Computed values

crystal; case; theory; remark; result
the gas-phase reaction CoCp(CO)2 + Si(OH)(NH2)3 → Co(OSi(NH2)3)(CO)2 + CpH; "second reactant: a molecular model of a silanol on nitride; surface modeled: silicon nitride"; transition-state theory with Eckart tunneling on ωB97M-V//ωB97X-D3(BJ); "not checked against measurements; another of the model's groups binds in the highest saddle, which may lie too low; needs a change of spin, so may be far slower"; "log10 of the rate constant in cm³ molecule⁻¹ s⁻¹ (100 °C, triplet path, high-pressure limit) -25.3; log10 of the rate constant in cm³ molecule⁻¹ s⁻¹ (200 °C, triplet path, high-pressure limit) -23.2; log10 of the rate constant in cm³ molecule⁻¹ s⁻¹ (300 °C, triplet path, high-pressure limit) -21.7; log10 of the rate constant in cm³ molecule⁻¹ s⁻¹ (400 °C, triplet path, high-pressure limit) -20.7"
gas-phase reaction Si(CH3)3(OCH3) + SiH(OSiH3)3 → SiH(CH3)3 + Si(OCH3)(OSiH3)3; "second reactant: a molecular model of a hydride; surface modeled: silica"; transition-state theory with Eckart tunneling on PW6B95-D3(BJ)//ωB97X-D3(BJ); not checked against measurements; "log10 of the rate constant in cm³ molecule⁻¹ s⁻¹ (100 °C, high-pressure limit) -31.1; log10 of the rate constant in cm³ molecule⁻¹ s⁻¹ (200 °C, high-pressure limit) -28.0; log10 of the rate constant in cm³ molecule⁻¹ s⁻¹ (300 °C, high-pressure limit) -26.0; log10 of the rate constant in cm³ molecule⁻¹ s⁻¹ (400 °C, high-pressure limit) -24.6"
gas-phase reaction CoCp(CO) + Si(NH2)(OSiH3)3 → CoH(NHSi(OSiH3)3)Cp(CO); "second reactant: a molecular model of an amino group on oxide; surface modeled: silicon oxynitride"; transition-state theory with Eckart tunneling on PBE0-D3(BJ)//ωB97X-D3(BJ); "not checked against measurements; needs a change of spin, so may be far slower"; "log10 of the rate constant in cm³ molecule⁻¹ s⁻¹ (100 °C, singlet path, high-pressure limit) -29.0; log10 of the rate constant in cm³ molecule⁻¹ s⁻¹ (200 °C, singlet path, high-pressure limit) -26.7; log10 of the rate constant in cm³ molecule⁻¹ s⁻¹ (300 °C, singlet path, high-pressure limit) -25.2; log10 of the rate constant in cm³ molecule⁻¹ s⁻¹ (400 °C, singlet path, high-pressure limit) -24.1"
gas-phase reaction Hf(CH3O)3Cp + SiH(NH2)3 → HfH(CH3O)3 + Si(NH2)3(cyclo[CHCHCHCHCH]); "second reactant: a molecular model of a hydride on nitride; surface modeled: silicon nitride"; transition-state theory with Eckart tunneling on ωB97M-V//ωB97X-D3(BJ); "not checked against measurements; another of the model's groups binds in the highest saddle, which may lie too low"; "log10 of the rate constant in cm³ molecule⁻¹ s⁻¹ (100 °C, high-pressure limit) -31.0; log10 of the rate constant in cm³ molecule⁻¹ s⁻¹ (200 °C, high-pressure limit) -28.0; log10 of the rate constant in cm³ molecule⁻¹ s⁻¹ (300 °C, high-pressure limit) -26.0; log10 of the rate constant in cm³ molecule⁻¹ s⁻¹ (400 °C, high-pressure limit) -24.6"
protolytic elimination of HCl from SiCl4 + HN(CH3)2 to form SiCl3N(CH3)2 in the gas phase; -; transition-state theory with Eckart tunneling on PBE0-D3(BJ)//ωB97X-D3(BJ); the same calculation in ωB97M-V missed its lab check on rates; "log10 of the rate constant in cm³ molecule⁻¹ s⁻¹ (100 °C, high-pressure limit) -18.9; log10 of the rate constant in cm³ molecule⁻¹ s⁻¹ (200 °C, high-pressure limit) -18.0; log10 of the rate constant in cm³ molecule⁻¹ s⁻¹ (300 °C, high-pressure limit) -17.4; log10 of the rate constant in cm³ molecule⁻¹ s⁻¹ (400 °C, high-pressure limit) -16.9"
gas-phase reaction Al(CH3CH(CH3)O)(CH3)2 + cyclo[OSiH2OSiH2] → Al(OSiH2OSiH2CH3)(CH3CH(CH3)O)(CH3); "second reactant: a molecular model of a siloxane ring of two Si; surface modeled: silica"; transition-state theory with Eckart tunneling on PBE0-D3(BJ)//ωB97X-D3(BJ); "not checked against measurements; overstated, as the saddle lies below the reactants"; "log10 of the rate constant in cm³ molecule⁻¹ s⁻¹ (100 °C, high-pressure limit) -9.6; log10 of the rate constant in cm³ molecule⁻¹ s⁻¹ (200 °C, high-pressure limit) -10.6; log10 of the rate constant in cm³ molecule⁻¹ s⁻¹ (300 °C, high-pressure limit) -11.5; log10 of the rate constant in cm³ molecule⁻¹ s⁻¹ (400 °C, high-pressure limit) -12.2"
gas-phase reaction Hf(CH3)2Cp2 + Si(OH)2(OSiH3)2 → Hf(OSi(OH)(OSiH3)2)(CH3)2Cp + CpH; "second reactant: a molecular model of a geminal silanol; surface modeled: silica"; transition-state theory with Eckart tunneling on PBE0-D3(BJ)//ωB97X-D3(BJ); "not checked against measurements; part of the path wasn't followed, so the barrier may be higher"; "log10 of the rate constant in cm³ molecule⁻¹ s⁻¹ (100 °C, high-pressure limit) -23.8; log10 of the rate constant in cm³ molecule⁻¹ s⁻¹ (200 °C, high-pressure limit) -22.6; log10 of the rate constant in cm³ molecule⁻¹ s⁻¹ (300 °C, high-pressure limit) -21.7; log10 of the rate constant in cm³ molecule⁻¹ s⁻¹ (400 °C, high-pressure limit) -21.0"
insertion channel of the gas-phase SiF2 + SiH2Cl2 reaction leading to SiH2ClSiClF2; -; transition-state theory with Eckart tunneling on PW6B95-D3(BJ)//ωB97X-D3(BJ); "the same calculation in ωB97M-V missed its lab check on rates; may be far slower at low pressure"; "log10 of the rate constant in cm³ molecule⁻¹ s⁻¹ (100 °C, high-pressure limit) -21.6; log10 of the rate constant in cm³ molecule⁻¹ s⁻¹ (200 °C, high-pressure limit) -20.1; log10 of the rate constant in cm³ molecule⁻¹ s⁻¹ (300 °C, high-pressure limit) -19.0; log10 of the rate constant in cm³ molecule⁻¹ s⁻¹ (400 °C, high-pressure limit) -18.3"
gas-phase abstraction Ru(cymene)(chd) + H → Ru(cyclo[C(CH(CH3)2)CHCHC(CH2)CHCH])(chd) + H2; chd: 1,3-cyclohexadiene, cymene: p-cymene; transition-state theory with Eckart tunneling on PBE0-D3(BJ)//ωB97X-D3(BJ); not checked against measurements; "log10 of the rate constant in cm³ molecule⁻¹ s⁻¹ (100 °C, high-pressure limit) -12.3; log10 of the rate constant in cm³ molecule⁻¹ s⁻¹ (200 °C, high-pressure limit) -12.1; log10 of the rate constant in cm³ molecule⁻¹ s⁻¹ (300 °C, high-pressure limit) -11.8; log10 of the rate constant in cm³ molecule⁻¹ s⁻¹ (400 °C, high-pressure limit) -11.7"
gas-phase reaction Hf(CH3O)(MeCp)2(CH3) + cyclo[CH2SiH2CH2SiH2] → Hf(CH2SiH2CH2SiH2CH3)(CH3O)(MeCp)2; "second reactant: a molecular model of a carbosilane ring of two Si; surface modeled: a low-k organosilicate"; transition-state theory with Eckart tunneling on PW6B95-D3(BJ)//ωB97X-D3(BJ); "not checked against measurements; another of the model's groups binds in the highest saddle, which may lie too low"; "log10 of the rate constant in cm³ molecule⁻¹ s⁻¹ (100 °C, high-pressure limit) -39.2; log10 of the rate constant in cm³ molecule⁻¹ s⁻¹ (200 °C, high-pressure limit) -34.6; log10 of the rate constant in cm³ molecule⁻¹ s⁻¹ (300 °C, high-pressure limit) -31.5; log10 of the rate constant in cm³ molecule⁻¹ s⁻¹ (400 °C, high-pressure limit) -29.3"
gas-phase ligand-exchange reaction SiH3N(CH3)2 + AlI3 → SiH2IN(CH3)2 + AlHI2; -; transition-state theory with Eckart tunneling on ωB97M-V//ωB97X-D3(BJ); "not checked against measurements; the pair may be trapped as a complex"; "log10 of the rate constant in cm³ molecule⁻¹ s⁻¹ (100 °C, high-pressure limit) -19.7; log10 of the rate constant in cm³ molecule⁻¹ s⁻¹ (200 °C, high-pressure limit) -18.9; log10 of the rate constant in cm³ molecule⁻¹ s⁻¹ (300 °C, high-pressure limit) -18.3; log10 of the rate constant in cm³ molecule⁻¹ s⁻¹ (400 °C, high-pressure limit) -17.9"
gas-phase reaction WCl5 + Si(NH2)(OSiH3)3 → W(NH2)Cl4 + SiCl(OSiH3)3; "second reactant: a molecular model of an amino group on oxide; surface modeled: silicon oxynitride"; transition-state theory with Eckart tunneling on PBE0-D3(BJ)//ωB97X-D3(BJ); "not checked against measurements; overstated, as the saddle lies below the reactants; strong spin-orbit coupling is left out"; "log10 of the rate constant in cm³ molecule⁻¹ s⁻¹ (100 °C, high-pressure limit) -16.7; log10 of the rate constant in cm³ molecule⁻¹ s⁻¹ (200 °C, high-pressure limit) -16.7; log10 of the rate constant in cm³ molecule⁻¹ s⁻¹ (300 °C, high-pressure limit) -16.7; log10 of the rate constant in cm³ molecule⁻¹ s⁻¹ (400 °C, high-pressure limit) -16.7"
gas-phase abstraction WH2Cp2 + CH3 → WHCp2 + CH4; -; transition-state theory with Eckart tunneling on PW6B95-D3(BJ)//ωB97X-D3(BJ); "not checked against measurements; strong spin-orbit coupling is left out"; "log10 of the rate constant in cm³ molecule⁻¹ s⁻¹ (100 °C, high-pressure limit) -13.0; log10 of the rate constant in cm³ molecule⁻¹ s⁻¹ (200 °C, high-pressure limit) -12.8; log10 of the rate constant in cm³ molecule⁻¹ s⁻¹ (300 °C, high-pressure limit) -12.6; log10 of the rate constant in cm³ molecule⁻¹ s⁻¹ (400 °C, high-pressure limit) -12.5"
gas-phase reaction HN(CH3)2 + SiH(NH2)3 → H2 + Si(NH2)3(N(CH3)2); "second reactant: a molecular model of a hydride on nitride; surface modeled: silicon nitride"; transition-state theory with Eckart tunneling on PW6B95-D3(BJ)//ωB97X-D3(BJ); not checked against measurements; "log10 of the rate constant in cm³ molecule⁻¹ s⁻¹ (100 °C, high-pressure limit) -30.9; log10 of the rate constant in cm³ molecule⁻¹ s⁻¹ (200 °C, high-pressure limit) -27.8; log10 of the rate constant in cm³ molecule⁻¹ s⁻¹ (300 °C, high-pressure limit) -25.6; log10 of the rate constant in cm³ molecule⁻¹ s⁻¹ (400 °C, high-pressure limit) -24.1"
gas-phase abstraction Ru(cymene)(chd) + H → Ru(cyclo[C(C(CH3)2)CHCHC(CH3)CHCH])(chd) + H2; chd: 1,3-cyclohexadiene, cymene: p-cymene; transition-state theory with Eckart tunneling on PW6B95-D3(BJ)//ωB97X-D3(BJ); not checked against measurements; "log10 of the rate constant in cm³ molecule⁻¹ s⁻¹ (100 °C, high-pressure limit) -12.0; log10 of the rate constant in cm³ molecule⁻¹ s⁻¹ (200 °C, high-pressure limit) -11.7; log10 of the rate constant in cm³ molecule⁻¹ s⁻¹ (300 °C, high-pressure limit) -11.5; log10 of the rate constant in cm³ molecule⁻¹ s⁻¹ (400 °C, high-pressure limit) -11.3"